Calculated properties

1. rhombohedral Cu7In6 (#166), (10-11)-oriented surface, film 13.3 angstroms in thickness: HSEsol (remark: doubtful: it includes the strain energy of another functional's geometry) surface energy per unit area 0.80 J m⁻²
2. tetragonal Sc3CoIn2 (#123), (110)-oriented surface, film 4.5 angstroms in thickness: HSE06 (remark: doubtful: it includes the strain energy of another functional's geometry) surface energy per unit area 1.31 J m⁻²
3. rhombohedral InAl3N4 (#160), (11-20)-oriented surface, film 8.0 angstroms in thickness: HSE06 surface energy per unit area 1.80 J m⁻²
4. tetragonal Hf2MnIr (#123), (110)-oriented surface, film 11.2 angstroms in thickness: PBEsol surface energy per unit area 2.37 J m⁻²
5. monoclinic AgBS2 (#15), (001)-oriented surface, film 6.9 angstroms in thickness: PBEsol surface energy per unit area 0.40 J m⁻²
6. tetragonal Ir3Rh (#139), (100)-oriented surface, film 7.6 angstroms in thickness: MACE-MPA-0 (machine-learned potential) surface energy per unit area 2.71 J m⁻²
7. rhombohedral RuNi2Cu2 (#166), (10-11)-oriented surface, film 8.8 angstroms in thickness: WC (remark: doubtful: it includes the strain energy of another functional's geometry) surface energy per unit area 2.68 J m⁻²
8. tetragonal Ti5RhPd4 (#123), (101)-oriented surface, film 8.4 angstroms in thickness: HSE06 (remark: doubtful: it includes the strain energy of another functional's geometry) surface energy per unit area 2.01 J m⁻²
9. Zr6RuIn (R-3), (10-10) surface, 9.3 Å film: PBEsol surface energy per unit area 1.88 J m⁻²
10. monoclinic Fe2Pt2Ni5 (#12), (001)-oriented surface, film 18.7 angstroms in thickness: PBEsol surface energy per unit area 1.90 J m⁻²
11. hexagonal Hf2S (#194), (11-20)-oriented surface, film 6.7 angstroms in thickness: PBEsol surface energy per unit area 2.02 J m⁻²
12. LaPtAl (Pnma), (001) surface, 7.8 Å film: PBEsol surface energy per unit area 1.38 J m⁻²